We ran r2SCAN on CsRb3Ni2Bi4 (Amm2) and found that its average nearest-neighbor distance around Rb (CN = 2) is 3.456 Å.